{"compound": "BiNa2Cs", "space_group": "No. 59", "system": "-1.5% uniaxial strain along [010]", "method": "HSE06", "longest distance from Na to its first shell of neighbours [Å]": 3.290}